free-standing (010) nanosheet of β-Ga2O3 (C2/m) containing 7 layers of cations, bare slab, Miller indices for a 12.2 × 3.0 × 5.8 Å cell / one-shot HSE06 on r²SCAN+rVV10 orbitals and geometries (remark: not checked against measurements; it may have no barrier to the lower form; only metastable; the k-mesh can miss a band edge) / IP (surface with the higher vacuum level) 7.45 eV / ionization energy (IE) on the side with the lower vacuum energy 7.25 eV / electron affinity (E_vac − EC), higher-E_vac face 4.51 eV / electron affinity χ at the face with the lower vacuum level 4.32 eV / theoretical VBM–CBM gap (counting any surface states) 2.9 eV
M-phase (P21/c) ZrO2 (111) film with 2 layers of metal ions and vacuum on both sides, 4 H2O adsorbed on each surface per 49 Å² cell / one-shot HSE06 on r²SCAN+rVV10 orbitals and geometries (remark: not checked against measurements; sensitive to the arrangement of H; the k-mesh can miss a band edge) / IP (average of both sides) 7.26 eV / electron affinity referenced to the mean vacuum level of the two surfaces 1.45 eV / theoretical VBM–CBM gap (counting any surface states) 5.8 eV
a free-standing (-111) film of 4 cation layers cut from monoclinic (P21/c) HfO2, bare / r²SCAN+rVV10 (remark: the same calculation in HSE06 missed its lab check; the k-mesh can miss a band edge) / ionization energy from the bulk VBM averaged over both surfaces 7.28 eV
M-phase (P21/c) Hf0.5Zr0.5O2 (111) film with 2 layers of metal ions and vacuum on both sides, Hf/Zr alternating plane by plane, after adsorption of 4 H2O per side per 49 Å² cell / HSE06 on r²SCAN+rVV10 geometries (remark: not checked against measurements; sensitive to the arrangement of H; the k-mesh can miss a band edge) / IP (surface with the higher vacuum level) 7.30 eV / ionization energy (IE) on the side with the lower vacuum energy 7.14 eV / electron affinity (E_vac − EC), higher-E_vac face 1.46 eV / electron affinity χ at the face with the lower vacuum level 1.30 eV / theoretical VBM–CBM gap (counting any surface states) 5.8 eV
a free-standing (-111) film of 6 cation layers cut from monoclinic (P21/c) Hf0.5Zr0.5O2, Hf and Zr in alternate planes, bare, doped with 1 La for Hf and 1 interstitial H per 44 Å² cell, dopants in the outermost cation layer / r²SCAN+rVV10 (remark: not checked against measurements; the k-mesh can miss a band edge) / dopant-side surface ionization potential 5.54 eV / ionization energy at the surface far from the dopants 6.84 eV / depth of the conduction band minimum below the vacuum level of the face near the dopants 1.61 eV / electron affinity χ on the far side of the film 2.91 eV / theoretical VBM–CBM gap (counting any surface states) 3.9 eV
(0001) slab in vacuum with 4 cation layers cleaved from bulk wurtzite AlN (space group P6_3mc), 2×2 lateral cell of 33 Å², positive face decorated with OH⁻ and negative face with H⁺, 3 per face per cell / one-shot HSE06 on r²SCAN+rVV10 orbitals and geometries (remark: this method missed its lab check; sensitive to the arrangement of H; the k-mesh can miss a band edge) / bulk-referenced ionization potential of the positively polarized surface 6.30 eV / ionisation energy I from bulk Ev at the surface with negative bound charge 5.07 eV
freestanding HfO2 membrane with (101) faces and 6 cation layers, derived from the tetragonal P42/nmc polymorph, indexing cell: 3.6 × 3.6 × 5.2 Å, surfaces: bare, defects per 45 Å² cell: 2 Sm_Hf and 1 V_O, dopant position: outermost cation layer / r²SCAN+rVV10 (remark: not checked against measurements; the doped film is only metastable; the k-mesh can miss a band edge; 4f levels left out) / dopant-side surface ionization potential 6.91 eV / ionization energy at the surface far from the dopants 7.13 eV / depth of the conduction band minimum below the vacuum level of the face near the dopants 2.37 eV / electron affinity χ on the far side of the film 2.58 eV / theoretical VBM–CBM gap (counting any surface states) 4.5 eV
anatase TiO2 (112) (bulk I41/amd, free-standing slab, 6 cation layers), -2% equibiaxial strain, adsorbate-free / HSE06 on r²SCAN+rVV10 geometries (remark: not checked against measurements; the k-mesh can miss a band edge) / IP (average of both sides) 8.93 eV / electron affinity referenced to the mean vacuum level of the two surfaces 5.09 eV / theoretical VBM–CBM gap (counting any surface states) 3.8 eV